Calculated properties

zinc-blende BP, (110) surface plane, film 9.5 angstroms in thickness; PBE; ionization potential (IP) 5.59 eV
BaSrF$_{2}$I$_{2}$ [P2$_{1}$/m, No. 11]; PBE; electron band mass 0.36 m_0
Sn2SSe [Amm2], sheet, 2 layers; LDA (remark: doubtful); hole eff. mass (directional harmonic avg.) 0.125 m_0
ordered PbTe$_{0.5}$S$_{0.5}$ [R$\bar{3}$m, No. 166], (11$\bar{2}$0) surface plane, film 8.7 angstroms in thickness; r2SCAN; ionization potential (IP) 4.88 eV
NaLuO$_{2}$ [I4$_{1}$/amd, No. 141]; MACE-MPA-0+D3(BJ) (machine-learned potential); atomic volume 12.6 Å^3/atom
NaPt$_{3}$B [P6/mmm, No. 191], substitutional Ga on the Pt site, site fraction 1/18; PBEsol; density of states within about 0.4 eV of the Fermi energy 0.260 states/eV per atom
Ga5AlAs6 [P3m1], neutral Al interstitial, 36-atom cell; PBE; computed largest E$_{g}$ near the Fermi energy 0.636 eV; computed energy of the lowest unoccupied state relative to the highest occupied state 0.000 eV
ordered InSe$_{0.5}$S$_{0.5}$ [R3m, No. 160], atomically thin sheet, layer count 3; PBE0@PBE (remark: doubtful); EA 4.57 eV
NaLi$_{3}$C$_{2}$O$_{6}$ [C2/m, No. 12]; PBEsol; density ρ 2.191 g/cm^3; mean nearest-neighbor separation 1.554 Å; unit cell dimension a 9.216 Å; lattice parameter b 4.875 Å; unit cell dimension c 5.577 Å; angle between the a and c axes of the conventional cell 97.62 deg
rutile CoF$_{2}$, neutral Co vacancy, 24-site supercell; LDA+U; total spin magnetic moment of the cell 23 μB; max. atomic spin moment m$_{s}$ 2.973 μB
Al$_{4}$B$_{2}$O [Cm, No. 8]; WC (remark: doubtful: it includes the strain energy of another functional's geometry); formation enthalpy -0.30 eV/atom
Cd$_{2}$HgSSe$_{2}$ [Imm2, No. 44], substitutional Al on the Hg site, site fraction 1/5; PBEsol; computed largest E$_{g}$ near the Fermi energy 0.249 eV; computed energy of the lowest unoccupied state relative to the highest occupied state 0.000 eV
WTi$_{3}$Te$_{8}$ [P$\bar{6}$m2, No. 187], substitutional As on the Te site (site 3 of 4), site fraction 1/32; rVV10; energy of substitution 0.50 eV
LaPtIn [P$\bar{6}$2m, No. 189], (10$\bar{1}$0) surface plane, film 6.7 angstroms in thickness; r2SCAN+SOC; work function φ 2.66 eV
AlB2-type HfB$_{2}$, substitutional Sc on the Hf site, site fraction 1/8; LAK (remark: doubtful: it includes the strain energy of another functional's geometry); energy of substitution 0.19 eV
MgS [P6$_{3}$mc, No. 186], (10$\bar{1}$0) surface plane, film 6.9 angstroms in thickness; HSE06@PBE; ionization potential (IP) 6.91 eV